compound & case & method & remark & ΔE_seg (bulk Rh substitutional reference, negative = exothermic segregation) [eV] \\
\hline
Cl at the fcc Rh Σ5 (310)[001] symmetric tilt GB & on a Rh site at a distance of 1.5 Å from the grain boundary plane, 1 solute atom per 0.91 nm² of boundary & DFT-r2SCAN & this method missed its lab check; the solute relaxes over 1 Å off that site & -1.44 \\